## Pd3Au7 in C2/m
MACE-MPA-0 (machine-learned potential) results
formation energy: -0.1 eV per atom

## Ag14GaSn in Amm2, neutral Ag vacancy (site 7 of 7), 32-atom cell
SG4 results
density of states within about 0.4 eV of the Fermi level: 0.294 states/eV per atom

## Ti-Nb-Fe compound Ti2NbFe in Cmmm, orthorhombic
PBEsol results
volume: 15 Å³ per atom

## Nb4AlC2As in P-6m2, neutral Al-on-As antisite, 32-atom cell
PBEsol results
density of states within about 0.4 eV of the Fermi level: 0.362 states/eV per atom

## Sr3SeTe2 in P-3m1, trigonal
PBEsol results
remark: doubtful: it relaxed to a cell whose proportions differ from the given one's by over 8%
hole mass (harmonic mean over directions): 0.362 m_e

## Ca2MgCu4Si3 in P-4m2, Bi substituting for Si (4-fold site), 1 in 12
r2SCAN results
substitution energy: 0.1 eV

## RhAl8 in I4/mmm, (100) surface, 8.4 Å film
HSE06 results
density of states within about 0.2 eV of the Fermi level: 0.318 states/eV per atom

## CaLa3Se4 (calcium lanthanum selenide) in Pm-3m, cubic, neutral Se antisite on the Ca site, 32-atom cell, chemical potentials of the pure elements
PBEsol results
remark: doubtful
formation energy: 1.6 eV

## Mo-Ir-Rh compound Mo5Ir4Rh in P4/mmm, tetragonal
PET-OMAD-S (machine-learned potential) results
volume: 14 Å³ per atom

## Ti3MoCo2Si3 (titanium molybdenum cobalt silicide) in Amm2, orthorhombic, (010) surface plane, slab thickness = 5.4 Å
PBEsol+SOC results
remark: doubtful: it includes the strain energy of another functional's geometry
surface energy: 2.9 J/m²

## Ca-Cu-Zn-Al compound CaCuZnAl in R3m, rhombohedral, neutral Al vacancy, 32-atom simulation cell
PBEsol results
density of states within about 0.4 eV of the Fermi level: 0.456 states/eV per atom

## Mg4Zn3NiO8 (magnesium zinc nickel oxide) in P3m1, trigonal
r2SCAN results
remark: doubtful: the run may have ended in a false, metastable or unconverged electronic or spin state
density of states within about 0.4 eV of the Fermi level: 0.165 states/eV per atom
spin polarisation near the Fermi level: -99.55 %

## LuScMn4C4 (lutetium scandium manganese carbide) in F222, orthorhombic
r2SCAN+rVV10 results
volume: 11 Å³ per atom

## Pt-Ag compound PtAg3 in Pm-3m, cubic, (311) surface plane, slab thickness = 6.0 Å
r2SCAN results
mean distance to the nearest neighbour: 2.766 Å
distance between the film's outermost nuclei: 4.850 Å
shortest distance between two atoms: 2.732 Å

## Ir-Rh-Al compound IrRh5Al6 in C2/m, monoclinic, Ge-for-Al substitution (next to 2 Ir and 6 Rh), 1 out of 18
r2SCAN+SOC results
density of states within about 0.4 eV of the Fermi level: 0.369 states/eV per atom

## Ba-Au-In-Sn compound BaAu2InSn in P4/nmm, tetragonal
TASK results
density of states within about 0.2 eV of the Fermi level: 0.420 states/eV per atom

## GeCu2O4 in C2/c, monoclinic, Sn-for-Ge substitution, 1 out of 4
r2SCAN+rVV10 results
net spin moment of the cell: 0.000 μB
largest spin moment on one atom: 0.690 μB

## Cd6SSe4Te in C2, monoclinic
Stillinger-Weber (force field) results
volume: 28 Å³ per atom

## Y-Co-Ni-Ga compound Y4Co2NiGa in Pmm2, orthorhombic
HSEsol results
remark: doubtful: it includes the strain energy of another functional's geometry
energy of mixing from Y4Co3Ga and Y4Ni3Ga in the Pmm2 structure: 122.8 meV/atom

## Sr-Ni-Ga compound SrNiGa3 in I4mm, tetragonal, Si-for-Ga substitution (6-fold site), 6.67% Si substitution
r2SCAN+rVV10 results
density of states within about 0.4 eV of the Fermi level: 0.455 states/eV per atom

## K2LiScCl6 (potassium lithium scandium chloride) in I4/m, tetragonal, (100) surface plane, slab thickness = 6.9 Å
r2SCAN results
ionization energy: 6.8 eV

## K5SrNa2Ag4As4 in P1, far pair
HSE06 results
remark: doubtful: it includes the strain energy of another functional's geometry
interaction energy of the pair (negative for attraction): 0.068 eV

## hexagonal ZnTiO3, Se-for-Ti substitution, 1 out of 8
PBEsol results
calculated widest gap near the Fermi level: 2.447 eV
calculated gap between filled and empty levels: 2.447 eV
experiment: undoped ZnTiO3 (R-3): band gap 3.1 eV

## Ca-La-Cu-Al compound CaLa2Cu2Al7 in C2/m, monoclinic, neutral Ca antisite on the La site, 36-atom simulation cell
AM05 results
density of states within about 0.4 eV of the Fermi level: 0.426 states/eV per atom

## WSe2 (tungsten selenide) in P-6m2, hexagonal, neutral W vacancy (site 3 of 3), 36-atom simulation cell
mTASK results
calculated gap between filled and empty levels: 0.000 eV

## Cs2Rb2AgAuP2 in C2
BLYP results
electron effective mass: 0.31 electron masses

## CsKLaBiSe4 in P2/m
TM results
volume: 33 Å³ per atom

## Pt7Ge in Fm-3m, neutral Pt-on-Ge antisite, 32-atom cell, Ge-rich
PBEsol results
formation energy: 1.9 eV

## Nb-Ni-Sn compound NbNiSn in F-43m, cubic, neutral Ni vacancy, 24-atom simulation cell
r2SCAN results
density of states within about 0.4 eV of the Fermi level: 0.680 states/eV per atom

## BaMnAs2O8 in C2/m, monoclinic
r2SCAN+rVV10 results
remark: not the ground state
largest spin moment on one atom: 2.587 μB

## RaPtBiO6 in P312
N12 results
density of states within about 0.4 eV of the Fermi level: 0.657 states/eV per atom

## ReI3 (rhenium iodide) in P2_1/m, monoclinic, Mn-for-Re substitution (7-fold site), 1 out of 6
rVV10 results
calculated widest gap near the Fermi level: 0.480 eV
calculated gap between filled and empty levels: 0.480 eV